HfZrO4 (Pc), F on O's site next to interstitial H, on the O site with 1 Hf + 2 Zr neighbours at a mean 2.11 Å, net spin 1 μB at charge +1 and 0 μB at charge 0, in a metastable form at charge +1; DFT-HSE06 (remark: one charge is never the lowest (negative U); such values missed their lab check); relaxation energy (charge +1, from the geometry of charge 0): 1.55 eV; Huang Rhys factor (charge +1, from the geometry of charge 0): 43; effective phonon energy (charge +1, along the +1/0 configuration coordinate): 32 meV; relaxation energy (charge 0, from the geometry of charge +1): 1.92 eV; Huang Rhys factor (charge 0, from the geometry of charge +1): 43; effective phonon energy (charge 0, along the +1/0 configuration coordinate): 41 meV
c-indium oxide, indium-site gold (Au_In), at the In site with 6 O neighbors (average distance 2.18 Å), spin moment 0 μB in the +2 charge state and 1 μB in the +1 charge state; DFT-HSE06 (remark: one charge is never the lowest (negative U); such values missed their lab check); relaxation energy (charge +2, from the geometry of charge +1): 1.30 eV; Huang Rhys factor (charge +2, from the geometry of charge +1): 25; effective phonon energy (charge +2, along the +2/+1 configuration coordinate): 50 meV; relaxation energy (charge +1, from the geometry of charge +2): 1.29 eV; Huang Rhys factor (charge +1, from the geometry of charge +2): 32; effective phonon energy (charge +1, along the +2/+1 configuration coordinate): 37 meV
alpha-alumina (R-3c), aluminum-site rhenium (Re_Al), M_tot = 0 μ_B at q = +4, M_tot = 1 μ_B at q = +3; DFT-HSE06 (remark: an unsure charge correction; such values missed their lab check); relaxation energy (charge +4, from the geometry of charge +3): 1.09 eV; Huang Rhys factor (charge +4, from the geometry of charge +3): 14; effective phonon energy (charge +4, along the +4/+3 configuration coordinate): 66 meV; relaxation energy (charge +3, from the geometry of charge +4): 1.11 eV; Huang Rhys factor (charge +3, from the geometry of charge +4): 14; effective phonon energy (charge +3, along the +4/+3 configuration coordinate): 66 meV
anatase titanium dioxide (I41/amd), titanium-site cobalt (Co_Ti), spin-polarized, total moment 3 μB at charge state +2 and 2 μB at charge state +1, not the lowest-energy structure but a metastable one at charge state +2; DD-r2SCAN (remark: the same atoms are lower as another defect; from an extrapolated curve; such values missed their lab check); relaxation energy (charge +2, from the geometry of charge +1): 0.98 eV; Huang Rhys factor (charge +2, from the geometry of charge +1): 23
InGaZnO4 (IGZO) (P2/m), tungsten-fluorine pair (W_In–F_i), cations ordered, In site, first shell of 6 O with mean distance 2.19 Å, m_tot = 0 μB at q = +2 and 1 μB at q = +1, metastable (not lowest-energy) state at q = +1; HISS (remark: such values missed their lab check); relaxation energy (charge +2, from the geometry of charge +1): 1.16 eV; Huang Rhys factor (charge +2, from the geometry of charge +1): 32; effective phonon energy (charge +2, along the +2/+1 configuration coordinate): 32 meV; relaxation energy (charge +1, from the geometry of charge +2): 1.21 eV; Huang Rhys factor (charge +1, from the geometry of charge +2): 35; effective phonon energy (charge +1, along the +2/+1 configuration coordinate): 30 meV
wurtzite gallium nitride, lithium-fluorine pair (Li_Ga–F_i), M_tot = 0 μ_B at q = -1, M_tot = 1 μ_B at q = -2; HISS (remark: a lower electronic state was found; such values missed their lab check); relaxation energy (charge -1, from the geometry of charge -2): 2.70 eV
3C-gallium phosphide, gallium-site niobium (Nb_Ga), M_tot = 1 μ_B at q = +1, M_tot = 2 μ_B at q = 0; DFT-r2SCAN (remark: such values missed their lab check); relaxation energy (charge +1, from the geometry of charge 0): 0.11 eV; Huang Rhys factor (charge +1, from the geometry of charge 0): 3.9; effective phonon energy (charge +1, along the +1/0 configuration coordinate): 24 meV; relaxation energy (charge 0, from the geometry of charge +1): 0.11 eV; Huang Rhys factor (charge 0, from the geometry of charge +1): 3.8; effective phonon energy (charge 0, along the +1/0 configuration coordinate): 25 meV
beta-silicon nitride (P63/m), aluminum-vacancy pair (Al_Si–V_N), at the N site with 3 Si neighbors (average distance 1.73 Å), spin moment 1 μB in the +1 charge state and 0 μB in the 0 charge state; HISS (remark: one charge is never the lowest (negative U); such values missed their lab check); relaxation energy (charge +1, from the geometry of charge 0): 1.51 eV; Huang Rhys factor (charge +1, from the geometry of charge 0): 44; effective phonon energy (charge +1, along the +1/0 configuration coordinate): 31 meV; relaxation energy (charge 0, from the geometry of charge +1): 1.88 eV; Huang Rhys factor (charge 0, from the geometry of charge +1): 41; effective phonon energy (charge 0, along the +1/0 configuration coordinate): 43 meV
silicon-I, antimony-tellurium pair (Sb_Si–Te_Si), M_tot = 0 μ_B at q = +1, M_tot = 1 μ_B at q = 0; DFT-HSE06 (remark: it has rearranged away from the named sites; depends on the cell's size; such values missed their lab check); relaxation energy (charge +1, from the geometry of charge 0): 0.03 eV; Huang Rhys factor (charge +1, from the geometry of charge 0): 1.6; effective phonon energy (charge +1, along the +1/0 configuration coordinate): 21 meV; relaxation energy (charge 0, from the geometry of charge +1): 0.03 eV; Huang Rhys factor (charge 0, from the geometry of charge +1): 1.5; effective phonon energy (charge 0, along the +1/0 configuration coordinate): 20 meV
monoclinic gallium oxide, hafnium-vacancy pair (Hf_Ga–V_Ga), Ga sites with 4 O ligands, mean bond length 1.84 Å, and 4 O ligands, mean bond length 1.84 Å, net spin moment 2 μB when the charge is +2 and 1 μB when it is +1; DFT-r2SCAN (remark: the spin is unsure; one charge is never the lowest (negative U); the pair isn't bound at some charges; such values missed their lab check); relaxation energy (charge +1, from the geometry of charge +2): 2.19 eV
wurtzite aluminum nitride, aluminum-site sodium (Na_Al), M_tot = 2 μ_B at q = +2, M_tot = 3 μ_B at q = +1; DFT-HSE06 (remark: the spin is unsure; may be a broken-symmetry spin state; such values missed their lab check); relaxation energy (charge +2, from the geometry of charge +1): 0.52 eV; Huang Rhys factor (charge +2, from the geometry of charge +1): 7.5; effective phonon energy (charge +2, along the +2/+1 configuration coordinate): 55 meV; relaxation energy (charge +1, from the geometry of charge +2): 0.42 eV; Huang Rhys factor (charge +1, from the geometry of charge +2): 6.3; effective phonon energy (charge +1, along the +2/+1 configuration coordinate): 48 meV
cubic Y2O3 (Ia-3), Zn on Y's site, on the Y site with 6 O neighbours at a mean 2.28 Å, net spin 3 μB at charge +2 and 2 μB at charge +1, in a metastable form at charge +2; HISS (remark: the same atoms are lower as another defect; such values missed their lab check); relaxation energy (charge +2, from the geometry of charge +1): 1.03 eV; Huang Rhys factor (charge +2, from the geometry of charge +1): 28; effective phonon energy (charge +2, along the +2/+1 configuration coordinate): 31 meV; relaxation energy (charge +1, from the geometry of charge +2): 1.50 eV; Huang Rhys factor (charge +1, from the geometry of charge +2): 38; effective phonon energy (charge +1, along the +2/+1 configuration coordinate): 36 meV
B4 zinc oxide, zinc-site arsenic (As_Zn), M_tot = 0 μ_B at q = +3, M_tot = 1 μ_B at q = +2; DFT-r2SCAN (remark: one charge is never the lowest (negative U); from an extrapolated curve; such values missed their lab check); relaxation energy (charge +2, from the geometry of charge +3): 0.78 eV; Huang Rhys factor (charge +2, from the geometry of charge +3): 23
baddeleyite-type hafnium oxide, nitrogen-vacancy pair (N_O–V_O), on O bonded to 3 Hf at 2.08 Å on average and O bonded to 3 Hf at 2.08 Å on average, magnetization 0 μB per cell at charge +3 and 1 μB per cell at charge +2, not the lowest-energy form at charge +3; DFT-r2SCAN (remark: one charge is never the lowest (negative U); from an extrapolated curve; such values missed their lab check); relaxation energy (charge +3, from the geometry of charge +2): 1.49 eV
rutile tin dioxide, tin-site silver (Ag_Sn), M_tot = 1 μ_B at q = 0, M_tot = 2 μ_B at q = -1; DD-r2SCAN (remark: such values missed their lab check); relaxation energy (charge 0, from the geometry of charge -1): 0.82 eV; Huang Rhys factor (charge 0, from the geometry of charge -1): 15; effective phonon energy (charge 0, along the 0/-1 configuration coordinate): 47 meV; relaxation energy (charge -1, from the geometry of charge 0): 0.94 eV; Huang Rhys factor (charge -1, from the geometry of charge 0): 18; effective phonon energy (charge -1, along the 0/-1 configuration coordinate): 47 meV
zinc-blende gallium arsenide, silicon-vacancy pair (Si_As–V_As), spin-polarized, total moment 1 μB at charge state -1 and 0 μB at charge state -2, not the lowest-energy structure but a metastable one at charge state -1; DD-r2SCAN (remark: one charge is never the lowest (negative U); the pair isn't bound at some charges; such values missed their lab check); relaxation energy (charge -1, from the geometry of charge -2): 0.54 eV; relaxation energy (charge -2, from the geometry of charge -1): 0.49 eV
4H-SiC (P63mc), C on Si's site next to F on C's site, on the hexagonal site of Si and the quasi-cubic site of C, and after taking an electron on the hexagonal site of C and the hexagonal site of Si, net spin 1 μB at charge -2 and 0 μB at charge -3, in a metastable form at charge -3; HISS (remark: one charge is never the lowest (negative U); such values missed their lab check); relaxation energy (charge -2, from the geometry of charge -3): 0.57 eV; Huang Rhys factor (charge -2, from the geometry of charge -3): 12; effective phonon energy (charge -2, along the -2/-3 configuration coordinate): 43 meV; relaxation energy (charge -3, from the geometry of charge -2): 0.56 eV; Huang Rhys factor (charge -3, from the geometry of charge -2): 12; effective phonon energy (charge -3, along the -2/-3 configuration coordinate): 40 meV
zircon-type hafnium silicate, hafnium-site manganese (Mn_Hf), M_tot = 3 μ_B at q = 0, M_tot = 4 μ_B at q = -1; DFT-HSE06 (remark: such values missed their lab check); relaxation energy (charge 0, from the geometry of charge -1): 1.21 eV; Huang Rhys factor (charge 0, from the geometry of charge -1): 24; effective phonon energy (charge 0, along the 0/-1 configuration coordinate): 42 meV; relaxation energy (charge -1, from the geometry of charge 0): 1.39 eV; Huang Rhys factor (charge -1, from the geometry of charge 0): 38; effective phonon energy (charge -1, along the 0/-1 configuration coordinate): 31 meV
alpha-quartz silica (P3221), aluminum-arsenic pair (Al_Si–As_Si), M_tot = 0 μ_B at q = 0, M_tot = 1 μ_B at q = -1; HISS (remark: one charge is never the lowest (negative U); such values missed their lab check); relaxation energy (charge 0, from the geometry of charge -1): 3.16 eV; Huang Rhys factor (charge 0, from the geometry of charge -1): 87; effective phonon energy (charge 0, along the 0/-1 configuration coordinate): 34 meV; relaxation energy (charge -1, from the geometry of charge 0): 2.71 eV; Huang Rhys factor (charge -1, from the geometry of charge 0): 66; effective phonon energy (charge -1, along the 0/-1 configuration coordinate): 38 meV
rutile germanium dioxide (P42/mnm), germanium-site mercury (Hg_Ge), M_tot = 2 μ_B at q = 0, M_tot = 1 μ_B at q = -1; HISS (remark: such values missed their lab check); relaxation energy (charge 0, from the geometry of charge -1): 0.90 eV; Huang Rhys factor (charge 0, from the geometry of charge -1): 13; effective phonon energy (charge 0, along the 0/-1 configuration coordinate): 63 meV; relaxation energy (charge -1, from the geometry of charge 0): 0.96 eV; Huang Rhys factor (charge -1, from the geometry of charge 0): 13; effective phonon energy (charge -1, along the 0/-1 configuration coordinate): 67 meV
zinc-blende AlAs (F-43m), O on As's site, net spin 1 μB at charge 0 and 0 μB at charge -1; DD-r2SCAN (remark: such values missed their lab check); relaxation energy (charge 0, from the geometry of charge -1): 0.95 eV; relaxation energy (charge -1, from the geometry of charge 0): 0.69 eV